Ba2ZrSnO6 (P4/mmm), In-for-Ba substitution, with 12.5% indium | DFT (LDA) | length of lattice vector a 5.823 Å | c 4.144 Å | average distance from the dopant site to its 12 nearest neighbors 2.897 Å | change in average atomic volume -0.185 %
ordered Sc0.8Al0.2N (010) (Immm), thickness t = 8.9 Å | HSE03 | VBM depth below vacuum 4.08 eV
LiBeAs (100) (P4/nmm), thickness t = 7.5 Å | HSE06@PBE | EA 2.51 eV
Co2NiSi6 (Immm), Cu-for-Co substitution, with 12.5% copper | DFT-PBE | length of lattice vector a 3.810 Å | b lattice parameter 5.394 Å | c 11.42 Å | average distance from the dopant site to its 8 nearest neighbors 2.394 Å | change in average atomic volume 0.943 %
MgZrRuGa (F-43m) | PET-OMAD-S (machine-learned potential) | formation energy -0.33 eV atom⁻¹
Mn2NiAg (P4/mmm) | DFT-PBE | formation energy 0.12 eV atom⁻¹
Cd2SSe (R3m), (11-20) surface, 4.3 Å film | DFT-HSE06 | calculated electronic band gap 2.92 eV
InAl2P3 (P3m1) | HSE06@PBE | calculated electronic band gap 1.96 eV